ordered Ba₀.₅Sr₀.₅Si₂ [P3̄m1, #164], indium substitutional on silicon (InSi) (site 1 of 2), 1 in 16 | RPBE | DOS near EF (about ±0.4 eV) 0.326 states/eV per atom
Hf₂Ga [I4/mcm, #140], neutral interstitial gallium (Gaᵢ), 24-atom cell | vdW-DF-C09 | DOS near EF (about ±0.4 eV) 0.782 states/eV per atom